Calculated properties

r²SCAN run on tetragonal gallium protactinium selenide GaPaSe4 (I4_1/a) finished: formation energy from the elements = -1.09 eV atom⁻¹
HSE run on rhombohedral tin germanide SnGe6 (R-3) finished: computed E_gap = 0.42 eV
the study of doping limits (r2SCAN, against HSE06's band edges) run on phenacite-type Zn2GeO4 finished: p-type doping limit relative to the valence band maximum = 1.38 eV, n-type doping limit (E_CBM − E_F) = -0.84 eV
r²SCAN run on cubic lead rhodium oxide Pb4Rh6O19 (I23) (remark: the magnetic order is undecided) finished: maximum local magnetic moment = 0.56 Bohr magnetons, saturation magnetization = 0.00 T, absolute value of the spin polarization at E_F = 0.00 %, magnetic energy difference ΔE = E_other − E_FM (lowest-energy other order) = -4 meV per magnetic atom
r²SCAN run on (10-11) rhombohedral ordered PdGa0.25Al0.75 surface (R3), slab: large finished: r2SCAN-calculated carbon adsorption energy ΔE_C = 3.85 eV, CH3 adsorption energy (r2SCAN) = 0.57 eV, r2SCAN adsorption energy of C relative to that of CH3 = 3.27 eV
r²SCAN run on inverse perovskite Ba3GeO (Pnma) finished: formation energy from the elements = -1.52 eV atom⁻¹
GGA-PBEsol run on rhombohedral rubidium titanium telluride RbTiTe2 (R-3m) finished: volume = 30.1 A^3/atom
r2SCAN+U run on monoclinic niobium vanadium oxide NbV2O6 (Pc) finished: formation energy from the elements = -2.70 eV atom⁻¹
r2SCAN+rVV10 run on triclinic GeAs2O7 (P-1) finished: formation energy from the elements = -1.46 eV atom⁻¹
HSE run on rhombohedral KAl11O16(OH)2 (R-3m) finished: computed direct gap E_g^dir = 6.47 eV
SCAN run on orthorhombic AgSbO3 (Cmce) finished: net magnetization = 0.00 μB/atom
r²SCAN run on (131) monoclinic hafnium molybdenum carbide Hf2MoC3 surface (C2/m) finished: work function φ = 3.50 eV
HSE run on Pd6AsS (P21/c) finished: volume = 15.6 A^3/atom
r²SCAN run on (001) tetragonal titanium iron aluminum antimonide Ti2Fe4AlSb surface (P4/mmm), no spin finished: surface energy σ = 2.84 J m-2
r2SCAN+rVV10 run on (100) cubic Cs3Ga7Ge6As4 surface (F-43m) finished: surface energy σ = 0.81 J m-2
r2SCAN+U run on triclinic copper titanium oxide Cu3TiO4 (P-1) finished: maximum local magnetic moment = 0.62 Bohr magnetons, saturation magnetization = 0.00 T, magnetic energy difference ΔE = E_other − E_FM (lowest-energy other order) = -2 meV per magnetic atom